First-principles data

anti-CdI2-type disilver fluoride | RPBE | electronic DOS in a window of about ±0.2 eV centered on the Fermi energy 0.131 states/eV per atom | polarization-averaged intraband plasma energy 4.404 eV | basal-plane Drude plasma energy ħω_p 5.186 eV | unscreened plasma frequency along c 2.092 eV | direction-averaged ρλ 25.02 10⁻¹⁶ Ω m² | in-plane ρ0 × λ (⊥ c) 18.10 10⁻¹⁶ Ω m²
C2 Mo1 Ti1 V1 in R3m, rhombohedral | r²SCAN | electronic DOS in a window of about ±0.2 eV centered on the Fermi energy 0.383 states/eV per atom | polarization-averaged intraband plasma energy 4.264 eV | basal-plane Drude plasma energy ħω_p 4.235 eV | unscreened plasma frequency along c 4.323 eV | direction-averaged ρλ 13.71 10⁻¹⁶ Ω m² | in-plane ρ0 × λ (⊥ c) 14.06 10⁻¹⁶ Ω m²
LaMg2 in Fd-3m | PBEsol | electronic DOS in a window of about ±0.2 eV centered on the Fermi energy 0.929 states/eV per atom
Al5 Ti2 W1 in P4/mmm, tetragonal | PBEsol | electronic DOS in a window of about ±0.2 eV centered on the Fermi energy 0.527 states/eV per atom | G_VRH 70.14 GPa | Hill Young's modulus EH 178.6 GPa | second-order elastic constant C11 183.9 GPa | second-order elastic constant C12 138.8 GPa | second-order elastic constant C13 82.64 GPa
B2 ScCd | PBEsol | electronic DOS in a window of about ±0.2 eV centered on the Fermi energy 1.055 states/eV per atom | mean carrier speed at the Fermi energy 3.302 10⁵ m/s | G_VRH 36.51 GPa | Hill Young's modulus EH 94.43 GPa | second-order elastic constant C11 97.11 GPa | second-order elastic constant C12 65.73 GPa
B2 C2 Sc1 in P4/mbm, tetragonal | PBEsol | electronic DOS in a window of about ±0.2 eV centered on the Fermi energy 0.172 states/eV per atom | G_VRH 118.0 GPa | Hill Young's modulus EH 294.6 GPa | second-order elastic constant C11 576.0 GPa | second-order elastic constant C12 283.8 GPa | second-order elastic constant C13 13.59 GPa
Mo1 N1 Ru1 in P4/nmm, tetragonal, same cell size and shape as TaRuN | TPSS | electronic DOS in a window of about ±0.2 eV centered on the Fermi energy 0.862 states/eV per atom
calcium digermanide (CaGe2) in I4/mmm, tetragonal | WC | electronic DOS in a window of about ±0.2 eV centered on the Fermi energy 0.493 states/eV per atom | mean carrier speed at the Fermi energy 5.889 10⁵ m/s